Computed values

| Crystal | System | Method | Remark | O K-edge absorption onset at a cross section of 0.25 Mb [eV] | O K-edge XAS intensity-weighted average energy (IWAE, 528–548 eV) [eV] | Position of the only O K-edge absorption peak [eV] |
|---|---|---|---|---|---|---|
| amorphous Ga-Zn-O with Ga:Zn = 1:2 | O atom (of a hydroxyl; neighbours Zn at 1.99 Å (which has 4 O), Zn at 2.01 Å (4 O), Zn at 2.03 Å (5 O); H at 0.985 Å; 0.99 Å from the defect) at interstitial H (charge +1; as a hydroxyl; nearest metals Zn at 2.4 Å, Zn at 2.4 Å, Zn at 2.4 Å, Ga at 2.6 Å and Zn at 2.8 Å), 1 eV broadening applied, energy calibrant: measured ZnO peak | LAK with a full core hole on r2SCAN geometries | such values missed their lab check; a learned potential made the glass; includes a lasting rearrangement of the glass | 533.96 | 539.86 | 536.7 |